Computed values

Compound; Symmetry; Functional; Result; expt.
ZrNbAl; No. 194; HSEsol; "single-crystal elastic constant C33 323.3 GPa; single-crystal elastic constant C44 65.25 GPa; isotropic Poisson ratio (VRH) 0.271; vL (polycrystal) 6.237 km s⁻¹; speed of sound (shear waves, polycrystal) 3.498 km s⁻¹; ΘD (elastic) 440.4 K"; -
MoB2; P63/mmc; HSE06 hybrid DFT; "single-crystal elastic constant C33 761.5 GPa; single-crystal elastic constant C44 246.0 GPa; isotropic Poisson ratio (VRH) 0.194; vL (polycrystal) 9.571 km s⁻¹; speed of sound (shear waves, polycrystal) 5.900 km s⁻¹; ΘD (elastic) 931.8 K"; MoB2 (phase not stated): Debye temperature 534 K (calorimetric, low-temperature heat capacity)
BaAg2Al3; No. 191; DFT (PBEsol); "single-crystal elastic constant C33 141.0 GPa; single-crystal elastic constant C44 48.17 GPa; orientationally averaged unscreened plasma frequency 5.001 eV; unscreened plasma energy in the basal plane 4.866 eV; intraband plasma frequency ωp (E ∥ c) 5.261 eV; orientation-averaged ρλ product 15.62 10⁻¹⁶ Ω m²"; -
CaPd2PSi; No. 107; DFT (PBEsol); "single-crystal elastic constant C33 206.8 GPa; single-crystal elastic constant C44 59.63 GPa; orientationally averaged unscreened plasma frequency 4.319 eV; unscreened plasma energy in the basal plane 3.809 eV; intraband plasma frequency ωp (E ∥ c) 5.191 eV; orientation-averaged ρλ product 14.52 10⁻¹⁶ Ω m²"; -
Zr5MoN6; No. 164; DFT (PBEsol); "single-crystal elastic constant C33 429.5 GPa; single-crystal elastic constant C44 201.2 GPa; isotropic Poisson ratio (VRH) 0.282; vL (polycrystal) 7.834 km s⁻¹; speed of sound (shear waves, polycrystal) 4.320 km s⁻¹; ΘD (elastic) 636.0 K"; -
ZrWMo2Si8; No. 123; DFT (PBEsol); "single-crystal elastic constant C33 416.1 GPa; single-crystal elastic constant C44 190.0 GPa; isotropic Poisson ratio (VRH) 0.179; vL (polycrystal) 7.711 km s⁻¹; speed of sound (shear waves, polycrystal) 4.820 km s⁻¹; ΘD (elastic) 656.5 K"; -
NaCaSeCl; No. 160; DFT (PBEsol); "single-crystal elastic constant C33 38.27 GPa; single-crystal elastic constant C44 13.33 GPa; isotropic Poisson ratio (VRH) 0.266; vL (polycrystal) 4.086 km s⁻¹; speed of sound (shear waves, polycrystal) 2.306 km s⁻¹; ΘD (elastic) 261.6 K"; -
ZrNiSn; No. 186; DFT (PBEsol); "single-crystal elastic constant C33 169.1 GPa; single-crystal elastic constant C44 89.76 GPa; unscreened plasma energy in the basal plane 1.810 eV; orientation-averaged ρλ product 61.22 10⁻¹⁶ Ω m²; bulk resistivity × MFP, basal plane 57.51 10⁻¹⁶ Ω m²; isotropic Poisson ratio (VRH) 0.262"; ZrNiSn (half-Heusler, F-43m): Poisson's ratio 0.249 (polycrystal, hot-pressed)